## a-Al2O3/a-SiO2 stack, added F atom (bonded to 1 Al at 1.74 Å; 0.4 Å into the amorphous SiO2 from the interface) at an O vacancy with added 2 F (charge 0; 0.2 Å into the amorphous Al2O3 from the interface) in a stack
r²SCAN ΔSCF on HSE06 geometries results
remark: atoms' shifts narrowly missed their lab check; one small model of the interface
core-level F 1s binding energy (from the valence band maximum of amorphous Al2O3, calibrated to one measured line): 682.10 eV

## F-terminated m-HfO2(-111) (18.3 F nm⁻²), F atom (bonded to W; F-W 1.83 Å; one of 4 alike) of intact adsorbed WF6, at a coverage of 0.76/nm²
HSE06 ΔSCF on r²SCAN+rVV10 geometries results
remark: its lab check passed, but had no case like this; the surface is metastable, as it has a lower form; a bond of the surface opens
core-level F 1s binding energy (from the vacuum level of the adsorbate-free surface, calibrated to one measured line): 693.36 eV

## α-cristobalite SiO2(101) at a surface fluorine coverage of 4.9 nm⁻², surface F atom (bonded to Si, and to Hf of the adsorbate; level with the adsorbate-free surface's top heavy atom) beside intact adsorbed Hf(NEtMe)4, at a coverage of 0.61/nm²
HSE06 ΔSCF on r²SCAN+rVV10 geometries results
remark: its lab check passed, but had no case like this
core-level F 1s binding energy (from the vacuum level of the adsorbate-free surface, calibrated to one measured line): 691.68 eV

## β-Si3N4(0001) (6.0 OH/nm², 6.0 NH/nm²), F atom (bonded to B) of intact adsorbed BF3, at a coverage of 0.67/nm²
PBEsol ΔSCF on r²SCAN+rVV10 geometries results
remark: its lab check passed, but had no case like this; the surface is metastable, as it has a lower form; a bond of the surface opens
core-level F 1s binding energy (from the vacuum level of the adsorbate-free surface, calibrated to one measured line): 690.78 eV

## atomistic model 2 of the all-amorphous SiO2-on-InGaZnO4 stack, added F atom (bonded to 1 Si at 1.58 Å; 1.5 Å into the amorphous SiO2 from the interface) at an O vacancy with added 2 F (charge 0; at the interface) in a stack
PBEsol ΔSCF on HSE06 geometries results
remark: atoms' shifts narrowly missed their lab check; one small model of the interface
core-level F 1s binding energy (from the valence band maximum of amorphous InGaZnO4, calibrated to one measured line): 684.83 eV

## OH-terminated bixbyite In2O3(111) with a bridging OH density of 3.4 nm⁻², F atom (in F5W; bonded to W, and to In of the surface; one of 2 alike) of the adsorbed product of the step O-H* + WF6 → O-WF5* + HF, at a coverage of 0.56/nm²
r²SCAN ΔSCF on r²SCAN+rVV10 geometries results
remark: its lab check passed, but had no case like this; the product may have lower forms
core-level F 1s binding energy (from the vacuum level of the adsorbate-free surface, calibrated to one measured line): 690.41 eV

## Si(100)-(2×1), with one F on each dimer atom, surface F atom (bonded to Si, and to Al of the adsorbate; 0.1 Å above the adsorbate-free surface's top heavy atom) beside intact adsorbed AlCl3, coverage 0.85 per nm²
HSE06 ΔSCF on r²SCAN+rVV10 geometries results
remark: its lab check passed, but had no case like this; at best metastable, as a reacted form is lower
core-level F 1s binding energy (from the vacuum level of the adsorbate-free surface, calibrated to one measured line): 693.42 eV

## bare β-Ga2O3 (010) surface, F atom (bonded to Mo; F-Mo 1.81 Å; one of 2 alike) of intact adsorbed MoF6, at a coverage of 0.73/nm²
PBEsol ΔSCF on r²SCAN+rVV10 geometries results
remark: its lab check passed, but had no case like this; the surface is metastable, as it has a lower form; partly dissociated, with a bond stretched by over 18%; at best metastable, as a reacted form is lower; a bond of the surface opens; less sure, as electrons probably drifted into a level that the hole pulls down
core-level F 1s binding energy (from the vacuum level of the adsorbate-free surface, calibrated to one measured line): 690.91 eV

## a-HfO2/a-InGaZn4O7 stack, added F atom (bonded to 1 Hf at 2.11 Å and 1 Zn at 2.17 Å with an angle of 129°; 0.5 Å into the amorphous InGaZn4O7 from the interface) at an O vacancy with added 2 F (charge 0; 1.3 Å into the amorphous InGaZn4O7 from the interface) in a stack
HSE06 ΔSCF results
remark: atoms' shifts narrowly missed their lab check; one small model of the interface
core-level F 1s binding energy (from the valence band maximum of amorphous InGaZn4O7, calibrated to one measured line): 682.50 eV

## InAs(110) (clean surface), F atom (in F5W; bonded to W; F-W 1.90 Å; one of 4 alike) of the adsorbed product of the step WF6 → WF5* + F*, at a coverage of 0.64/nm²
r²SCAN ΔSCF on r²SCAN+rVV10 geometries results
remark: its lab check passed, but had no case like this; the product may have lower forms; less sure, as electrons probably drifted into a level that the hole pulls down
core-level F 1s binding energy (from the vacuum level of the adsorbate-free surface, calibrated to one measured line): 689.98 eV

## Al2O3/As-terminated In0.5Ga0.5As(001), added F atom (bonded to 2 Al at 1.80 to 1.88 Å with an angle of 135°; 0.9 Å into the amorphous Al2O3 from the interface) at an O vacancy with added F (charge +1; 0.9 Å into the amorphous Al2O3 from the interface) in a stack
r²SCAN ΔSCF on HSE06 geometries results
remark: atoms' shifts narrowly missed their lab check; one small model of the interface; the alloy is an ordered stand-in
core-level F 1s binding energy (from the valence band maximum of In0.5Ga0.5As, calibrated to one measured line): 688.30 eV

## a-Al2O3/a-In3GaZn2O8 stack, added F atom (bonded to 2 Al at 1.80 to 1.97 Å with an angle of 103°; 5.1 Å into the amorphous Al2O3 from the interface) at an O vacancy with added F (charge +1; 5.1 Å into the amorphous Al2O3 from the interface) in a stack
r²SCAN ΔSCF on HSE06 geometries results
remark: atoms' shifts narrowly missed their lab check; one small model of the interface
core-level F 1s binding energy (on a scale that puts the mean O 1s line of the amorphous Al2O3 at 531 eV, calibrated to one measured line of each element): 687.25 eV

## Ru(0001) with 1 ML of H in fcc sites, F atom (bonded to Si; one of 2 alike) of intact adsorbed SiF2, at a coverage of 0.99/nm²
r²SCAN ΔSCF on r²SCAN+rVV10 geometries results
remark: its lab check passed, but had no case like this; a bond of the surface opens
core-level F 1s binding energy (from the Fermi level, calibrated to one measured line): 685.55 eV

## AlN(10-10) with coadsorbed NH2 and H, one on each first-layer Al and N atom, respectively, F atom (in F5W; bonded to W; accepting 2 H bonds from N; one of 4 alike) of reacted WF6 (split into F5H2NW (with NH2 from the slab, on N) and F (on Al)), at a coverage of 1.08/nm²
HSE06 ΔSCF on r²SCAN+rVV10 geometries results
remark: its lab check passed, but had no case like this; other products may be lower
core-level F 1s binding energy (from the vacuum level of the adsorbate-free surface, calibrated to one measured line): 689.21 eV

## fluorinated (101) surface of anatase TiO2 carrying 5.2 terminal (singly bonded) and 5.2 bridging F per nm², surface F atom (bonded to Ti, and to Hf of the adsorbate; level with the adsorbate-free surface's top heavy atom) beside intact adsorbed HfCl4, at a coverage of 0.86/nm²
HSE06 ΔSCF on r²SCAN+rVV10 geometries results
remark: its lab check passed, but had no case like this
core-level F 1s binding energy (from the vacuum level of the adsorbate-free surface, calibrated to one measured line): 691.54 eV

## clean m-ZrO2(-111), F atom (bonded to W; F-W 1.83 Å; one of 2 alike) of intact adsorbed WF6, at a coverage of 0.75/nm²
HSE06 ΔSCF on r²SCAN+rVV10 geometries results
remark: its lab check passed, but had no case like this; at best metastable, as a reacted form is lower; less sure, as electrons probably drifted into a level that the hole pulls down
core-level F 1s binding energy (from the vacuum level of the adsorbate-free surface, calibrated to one measured line): 691.18 eV

## hydroxylated wurtzite ZnO(10-10) bearing terminal OH, bridging OH and H2O at 3.0, 3.0 and 3.0 per nm² respectively, F atom (in F5W; bonded to W) of the adsorbed product of the step O-H* + WF6 → O-WF5* + HF, at a coverage of 0.75/nm²
HSE06 ΔSCF on r²SCAN+rVV10 geometries results
remark: its lab check passed, but had no case like this; the product may have lower forms; less sure, as electrons probably drifted into a level that the hole pulls down
core-level F 1s binding energy (from the vacuum level of the adsorbate-free surface, calibrated to one measured line): 689.91 eV

## Si0.5Ge0.5(100), with OH on each dimer's Si and H on its Ge, on alternate sides of the row, F atom (in F6Mo; bonded to Mo; accepting an H bond from O; one of 5 alike) of reacted MoF6 (split into F5Mo (on Ge) and F (on Si)), coverage 0.82 per nm²
HSE06 ΔSCF on r²SCAN+rVV10 geometries results
remark: its lab check passed, but had no case like this; one random arrangement of the alloy; other products may be lower; less sure, as electrons probably drifted into a level that the hole pulls down
core-level F 1s binding energy (from the vacuum level of the adsorbate-free surface, calibrated to one measured line): 689.06 eV

## SiO2/4H-SiC (polar faces, model 4), added F atom (bonded to 1 Si at 1.68 Å; 2.4 Å into the amorphous SiO2 from the interface at the Si face (0001) of 4H-SiC) at a regular C-C bond with added 2 F (charge -2; 0.2 Å into the amorphous SiO2 from the interface at the Si face (0001) of 4H-SiC) in a stack
PBEsol ΔSCF on HSE06 geometries results
remark: atoms' shifts narrowly missed their lab check; one small model of the interface; the passivant doesn't stay bonded at the defect
core-level F 1s binding energy (from the valence band maximum of 4H-SiC, calibrated to one measured line): 682.06 eV

## clean cubic TaN(100) in a distorted geometry, F atom (bonded to Si) of intact adsorbed SiF4, at a coverage of 0.65/nm²
PBEsol ΔSCF on r²SCAN+rVV10 geometries results
remark: its lab check passed, but had no case like this; the thin slab distorts; the surface is metastable, as it has a lower form; partly dissociated, with a bond stretched by over 18%; the slab is probably too thin, so it may be 0.4 eV off
core-level F 1s binding energy (from the Fermi level, calibrated to one measured line): 685.99 eV

## a-Al2O3/a-InGaZnO4 stack, added F atom (bonded to 1 Al at 1.76 Å and 1 In at 2.34 Å with an angle of 121°; 0.7 Å into the amorphous InGaZnO4 from the interface) at an O vacancy with added H and F (charge +2; 0.6 Å into the amorphous InGaZnO4 from the interface) in a stack
PBEsol ΔSCF on HSE06 geometries results
remark: atoms' shifts narrowly missed their lab check; one small model of the interface; includes a wider rearrangement of the stack; an unsure alignment
core-level F 1s binding energy (from the valence band maximum of amorphous InGaZnO4, calibrated to one measured line): 684.44 eV

## bare C54-TiSi2(001), F atom (bonded to C; one of 2 alike) of intact adsorbed CF3, coverage 0.64 per nm²
r²SCAN ΔSCF on r²SCAN+rVV10 geometries results
remark: its lab check passed, but had no case like this; the thin slab distorts; the surface is metastable, as it has a lower form
core-level F 1s binding energy (from the Fermi level, calibrated to one measured line): 688.04 eV

## bare Rh(111) surface, F atom (bonded to 3 Rh of the surface; one of 2 alike) of the adsorbed product of the step WF5* → WF4* + F* (earlier: WF6 dissociates at its bond to F), at a coverage of 1.01/nm²
PBEsol ΔSCF on r²SCAN+rVV10 geometries results
remark: its lab check passed, but had no case like this; the product may have lower forms
core-level F 1s binding energy (from the Fermi level, calibrated to one measured line): 682.81 eV

## bare Pt(111) surface, F atom (in F5W; bonded to W; F-W 1.86 Å; one of 4 alike) of the adsorbed product of the step WF6 → WF5* + F*, at a coverage of 0.94/nm²
r²SCAN ΔSCF on r²SCAN+rVV10 geometries results
remark: its lab check passed, but had no case like this; the program warned about the relaxation's electronic state; the product may have lower forms
core-level F 1s binding energy (from the Fermi level, calibrated to one measured line): 683.99 eV